Formula; Functional; Shortest distance across [Å]
Pnma Sr3GeO(010) on F-43m SiC(100); r2SCAN+rVV10; 1.61